Simulation summary

(S12)(CO2) (R-3m) by HSE06+D3 -> computed smallest valence-to-conduction band separation at the same k-point 3.59 eV, crystal density 1.94 g/cc, energy relative to competing phases 26 meV atom⁻¹